Task: estimate the r2SCAN meta-GGA result for Y2Cu2Au [#12].
Answer: ε2 at 0.5 eV excluding the intraband (Drude) term 91, ε2 at 0.75 eV excluding the intraband (Drude) term 60, ε2 at 1 eV excluding the intraband (Drude) term 42, ε2 at 1.25 eV excluding the intraband (Drude) term 29, ε2 at 1.5 eV excluding the intraband (Drude) term 21 and ε2 at 2 eV excluding the intraband (Drude) term 11

Task: estimate the r²SCAN+U+rVV10 result for Tl2GaTiCl6 [P-1].
Answer: mean atoms-in-molecules (AIM) charge on Tl 0.78 e, mean atoms-in-molecules (AIM) charge on Ga 0.78 e, mean atoms-in-molecules (AIM) charge on Ti 1.91 e and mean atoms-in-molecules (AIM) charge on Cl -0.71 e

Q: What does r2SCAN meta-GGA give for Ba4PtZn3 [#25]?
A: The mean atomic volume is 34.0 Å³ per atom.

Q: What does r2SCAN meta-GGA give for Mn6Co5Ru [#71]?
A: The d(log moment)/d(log volume) is 0.53 and the incompressibility K is 200 GPa.

Task: estimate the r2SCAN meta-GGA result for Mg5AuIn2 [#55].
Answer: bandwidth of hyperbolic dispersion 0.00 eV and ⟨ε2^inter⟩ (800–2500 nm) 68

Q: What does r²SCAN+U give for Sr2CeUO6 [#14]?
A: The formation energy relative to the convex hull is 0.0 meV/atom and the theoretical density is 6.67 g/cm^3.

Task: estimate the HSE06 hybrid DFT result for LaPI [#12].
Answer: calculated minimum direct energy gap 1.60 eV, calculated band gap with SOC 1.59 eV and calculated smallest direct gap including spin–orbit coupling (SOC) 1.59 eV

Q: What does r²SCAN+U give for NiF2 [#60]?
A: The pressure coefficient of the band gap dE_g/dP is 1.2 meV/GPa, the calculated bandgap volume deformation potential αV is -0.14 eV, the calculated direct-gap volume deformation potential aV is -0.74 eV, the d(log moment)/d(log volume) is 0.05 and the incompressibility K is 118 GPa.
As measured, NiF2 (P42/mnm) has a bulk modulus of 119 GPa.